Computed values

formula; space group; case; functional; ionization potential (IP) [eV]
AcOH; R-3m, #166; (10-10)-oriented surface, 7.2 Å thick; r2SCAN; 4.5
Pb4SnS4Te; R3m, #160; (11-20)-oriented surface, 4.2 Å thick; PBEsol; 4.6